Calculated properties

| Compound | Space group | System | Theory | Ionisation energy [eV] |
|---|---|---|---|---|
| rhombohedral Cs2PtCl3I3 | R3m | (11-20) surface, 16.1 Å slab | PBE | 5.99 |